HSE06 hybrid DFT predicts that a defect pair of an yttrium-for-hafnium substitution and a titanium-for-hafnium substitution in ferroelectric orthorhombic hafnia (charge 0, spin 1/2, about C1 symmetry, nucleus: O with 1 Ti at 1.88 Å, 1 Hf at 2.22 Å and 1 Y at 2.55 Å, 2.25 Å from the atom with the most spin) (remark: a lower, rearranged state exists; the electron may be partly the host's own) has an isotropic ¹⁷O hyperfine coupling a of -48.1 MHz, an axial ¹⁷O hyperfine coupling b (A∥ = a + 2b) of -59.8 MHz, a quadrupole coupling eQVzz/h of ¹⁷O of -5.56 MHz, a field-gradient asymmetry η of 0.67, a net spin on the atom (in its Voronoi cell) of 0.377 electrons and a net s spin on the atom (in its PAW sphere) of 0.009 electrons.
HSE06 hybrid DFT predicts that a defect pair of a gallium-for-aluminum substitution and a carbon-for-oxygen substitution in α-aluminum oxide (R-3c) (charge +3, spin 1/2, about C1 symmetry, nucleus: O with 3 Al at 1.82 to 1.96 Å and 1 Ga at 1.91 Å, 2.69 Å from the atom with the most spin) has an isotropic ¹⁷O hyperfine coupling a of -12.4 MHz, an axial ¹⁷O hyperfine coupling b (A∥ = a + 2b) of -6.44 MHz, a quadrupole coupling eQVzz/h of ¹⁷O of 2.66 MHz, a field-gradient asymmetry η of 0.85, a net spin on the atom (in its Voronoi cell) of 0.035 electrons and a net s spin on the atom (in its PAW sphere) of 0.002 electrons.